First-principles data

| Crystal | Symmetry | Case | Method | Remark | Calculated band gap [eV] | lab value |
|---|---|---|---|---|---|---|
| hexagonal FePtSi | P63/mmc | - | PBEsol | - | 0.00 | - |
| orthorhombic SrEuAg2Cu2Ge4 | C222 | - | r2SCAN | - | 0.00 | - |
| TiV3Co4Ge4 | Pm | - | N12 | - | 0.00 | - |
| trigonal W3S2Se2Te2 | P3m1 | (0001)-plane biaxial strain: -3% | r2SCAN+D3(BJ) | doubtful: the gap is so narrow that the bands may be crossed or inverted | 0.05 | - |
| CaPdPO6 | P312 | on the lattice of BaPdPO6 | TM | - | 0.00 | - |
| rhombohedral Ga4Al3NAs6 | R3m | - | HSE06 | - | 0.00 | - |
| trigonal CsGeSbI6 | P312 | - | revPBE0 | - | 3.76 | - |
| monoclinic Ba4Zn2PNAs2 | Pm | (001)-plane biaxial strain: -1.5% | evGW0@PBEsol | doubtful: the step to a band edge, which was taken from another method's bands, may not hold here | 1.00 | - |
| NiAgCuAl | Pmmm | - | SCAN | - | 0.00 | - |
| trigonal La6Mn2InGaS14 | P3 | spin-restricted | HSE06 | - | 1.70 | - |
| monoclinic CBr4 | C2/c | at 8 GPa | r2SCAN+D3(BJ) | - | 2.47 | - |
| trigonal Hf2TaPtS8 | P3m1 | - | vdW-DF2 | - | 0.00 | - |
| tetragonal NiO | I4/mmm | magnetic ordering: UUD | HSEsol | - | 3.65 | NiO (phase not stated): band gap = 3.7 eV (from high-temperature measurements, conductivity and photoconductivity) |
| ScGeBiTe4 | - | 2D sheet | HSEsol | - | 1.23 | - |
| Pd2FeCo | Imm2 | on the lattice of Mn2FeCo | PBEsol | - | 0.00 | - |
| cubic InN | - | under 15 GPa pressure | B3LYP | - | 1.16 | InN (zincblende, F-43m) at ambient pressure: band gap = 0.61 eV (direct) |
| C5H4P2O3Se2 | P-1 | at 2 GPa | DD-RSH-CAM | - | 3.14 | - |
| tetragonal MgAg2ZrSe4 | I-4 | under biaxial strain of +3.6% in the (001) plane, other dimensions fixed | HSE06 | - | 2.60 | - |
| tetragonal WO2 | I41/amd | - | HSE12s | - | 0.00 | - |
| CdMnGe | P4/nmm | - | r2SCAN+rVV10 | - | 0.00 | - |
| rhombohedral ordered VSe1.5Te0.5 | R3m | - | HSE06 | - | 0.00 | - |
| PbZrO3 | Amm2 | +1.5% shear strain between [100] and [010] | HSE06 | - | 3.69 | - |
| tetragonal ordered Ba0.75Ca0.25Se | P4/mmm | - | PBEsol | - | 1.75 | - |
| rhombohedral Bi | R-3m | -1% biaxial strain in the (10-10) plane | HSE06 | - | 0.00 | unstrained Bi (R-3m): smallest direct gap = 0.01 eV (semimetal, gap at L point, approximate) |
| orthorhombic InGa4P2As3 | Imm2 | - | r2SCAN | - | 0.94 | - |
| tetragonal CuCd2AlTe4 | I-42m | - | HSE06 | - | 1.79 | - |
| orthorhombic Mg3YTe4 | Cmmm | (001)-plane biaxial strain: +2% | r2SCAN | - | 0.00 | - |
| Ti2Pt3S3Se7 | P3m1 | at 1 GPa | rev-vdW-DF2 | - | 0.00 | - |
| rhombohedral BeCd6S7 | R3 | - | HSE06 | - | 2.45 | - |
| monoclinic PbBr4 | C2/c | under 8 GPa pressure | HSE06+D3 | - | 1.78 | - |
| orthorhombic Al3Sb2As | Cmcm | - | HSEsol | - | 0.00 | - |
| tetragonal Cd2HgZn2Te5 | I-4m2 | - | r2SCAN0 | - | 2.33 | - |